Computed values

compound & space group & case & functional & remark & result \\
\hline
Ca2Pt3CuGa4 & P-4m2, no. 115 & point defect Na_{Ca}, 1/8 substitution & r²SCAN+SOC & doubtful: it includes the strain energy of another functional's geometry & substitutional energy 1.54 eV \\
Sn2BiTaO6 & R3, no. 146 & point defect Ga_{Sn} (site 2 of 2), 1/8 substitution & DFT-LDA & doubtful: it includes the strain energy of another functional's geometry & substitutional energy 0.81 eV \\
Fe2Pd8Au & - & (001) slab, slab thickness of about 12 Å, indexed in the ordered cell, Pd atoms nearest the surface replaced with Pt & HSE12s & doubtful: the cells may be in different spin or electronic states, so their differences needn't come from the stated change & WF 4.70 eV \\
BaSrCa2Bi2S & Fmm2 & - & r2SCAN meta-GGA & - & electron effective mass 0.25 m_e \\